Ge(111) terminated with one H per outermost Ge atom, etch step (*Ge)3Ge(NH2) + HF(g) → (*Ge)2GeF(NH2) + *GeH (HF breaking the Ge-Ge back bond), surface unit cell of 1.25 nm² by r2SCAN+rVV10 -> Ge-F separation at the saddle point (bond formed in the reaction) 2.05 angstrom, Ge-H separation at the saddle point (bond formed in the reaction) 1.75 angstrom, F-H separation at the saddle point (bond broken in the reaction) 1.17 angstrom, r‡(Ge-Ge), bond cleaved in the reaction 3.16 angstrom, lower bound on the magnitude of the transition-state imaginary frequency 695 cm⁻¹